Computed values

underdense amorphous InGaZnO₄ of density 4.75 g/cm³, O atom (bonded to 1 In, 1 Ga and 2 Zn; to 1 In, 1 Ga and 1 Zn without the defect; 3.05 Å from the defect) at an O vacancy (charge +2; the missing O was bonded to 2 In and 1 Ga; nearest metals Ga at 2.0 Å, In at 2.4 Å, Zn at 2.8 Å, Ga at 2.8 Å and In at 2.8 Å) by r²SCAN (remark: such values missed their lab check; a learned potential made the glass; includes a lasting rearrangement of the glass) => ¹⁷O quadrupolar coupling constant C_Q -2.47 MHz, η (EFG) 0.60